Calculated properties

zinc-blende CdS (F-43m), neutral S vacancy, 32-atom cell by PBEsol -> mean outward relaxation of the nearest neighbours around the defect -0.428 Å, maximum displacement of a host atom from its unrelaxed position 0.428 Å
Be-Cu-Al compound Be₄CuAl (Cm, no. 8), neutral Cu antisite on the Be site (12-fold site), -4.5% biaxial strain in the (110) plane, 36-atom supercell by PBE -> mean outward relaxation of the nearest neighbours around the defect 0.045 Å, maximum displacement of a host atom from its unrelaxed position 0.086 Å
Sr₂NF (strontium nitride fluoride), film with its surfaces parallel to the (112̄0) planes, around 8 Å thick, {110} surface in the parent cubic setting, substitutional Br on the outermost F sites by HSE06 -> valence band maximum below the vacuum level 3.23 eV
Y2Se3 (R-3m), sheet, 1 layer by LDA -> conduction band minimum below the vacuum level 4.96 eV
cadmium mercury telluride (Cd₂HgTe₃) (I4̄m2, no. 119), (100) face, 7.1 Å thick film by PBE -> avg. NN distance rNN 2.823 Å, geometric slab thickness excluding atomic radii 5.113 Å, minimum nearest-neighbour distance 2.809 Å
Pd-Ni compound PdNi (R3̄m, no. 166) by PBEsol -> electronic DOS in a window of about ±0.4 eV centered on the Fermi energy 1.462 states/eV per atom, spin polarisation near the Fermi level -60.75 %, maximum spin magnetic moment on a single atom 0.810 μB
Ti-Mo compound TiMo₇ (Cmmm, no. 65) by r2SCAN -> unit-cell edge length a 6.308 Å, lattice parameter b 8.895 Å, c-axis length 4.460 Å
tetragonal diiron boride, (101) face, 4.8 Å thick film by PBEsol -> electronic DOS in a window of about ±0.2 eV centered on the Fermi energy 0.833 states/eV per atom, spin polarisation near the Fermi level -44.30 %, maximum spin magnetic moment on a single atom 2.379 μB
calcium aluminum silicide (CaAl₂Si₂), film with its surfaces parallel to the (112̄0) planes, about 8 Å thick, with lithium in place of the outermost calcium by HSE06 -> theoretical E_gap 0.00 eV
cubic platinum dibismuthide by HSE06 -> theoretical E_gap 0.00 eV [experimental value: band gap = 0 eV (β, a metal, no gap)]
yttrium scandium aluminum nitride (YSc₄AlN₆) (Pm, no. 6) by HSE06 (remark: doubtful: it includes the strain energy of another functional's geometry) -> ΔE_mix vs. P2/m YSc₅N₆ and P2/m YAl₅N₆ 58.14 meV per atom
ordered HfSn₀.₂₅Ge₀.₂₅Si₀.₅O₄ (P4̄m2, no. 115) by r2SCAN -> theoretical E_gap 4.36 eV
Ca2CdC3N6 (C2/m) by PBEsol -> static dielectric constant 9.5
ilmenite-type MgGeO3 (R-3), (0001) surface, 18.6 Å film by LDA -> conduction band minimum below the vacuum level 2.75 eV
gallium aluminum oxide (GaAlO₃), film with its surfaces parallel to the (0001) planes, about 9 Å thick, with yttrium in place of the outermost gallium by BLYP -> valence band maximum below the vacuum level 2.09 eV
Na₂CaOF₂ (P4/mmm, no. 123), K-for-Ca substitution, ε_biaxial = +1%, strain plane (001) in the ordered-cell basis, doping level 1/4 by PBE+D3(BJ) (remark: doubtful) -> M_tot per cell 1 μB
GeBiSbTe4 (R3m), sheet, 1 layer by HSE06@PBE -> theoretical E_gap 1.23 eV [experimental value: bulk GeBiSbTe4 (trigonal, R-3m): band gap = 0.2 eV]
Hf2ZrS2Se4 (Cm), sheet, 1 layer by rev-vdW-DF2 -> conduction band minimum below the vacuum level 5.31 eV
WN (P63/mmc), (10-10) surface, 9.8 Å film by PBEsol -> surface energy γ 2.34 J/m^2
ordered Sn₀.₅Si₀.₅O₂ (Cmmm, no. 65), (010) face, 6.4 Å thick film by HSE06@PBE -> conduction band minimum below the vacuum level 5.54 eV
ZnTiO₃ (zinc metatitanate) (Pna2₁, no. 33), (010) face, 7.6 Å thick film by HSE06 -> valence band maximum below the vacuum level 8.13 eV
ordered Ga₀.₅Al₀.₅BN₂ (P3m1, no. 156), (112̄0) face, 4.3 Å thick film by PBE -> avg. NN distance rNN 1.585 Å, geometric slab thickness excluding atomic radii 3.155 Å, minimum nearest-neighbour distance 1.426 Å
ordered Sn₀.₅Ge₀.₅Se₀.₅Te₀.₅ (R3m, no. 160), (112̄0) face, 6.3 Å thick film by PBE -> valence band maximum below the vacuum level 4.47 eV
Li2Bi2Se3S (Imm2), (100) surface, 14.0 Å film by RPBE -> theoretical E_gap 0.79 eV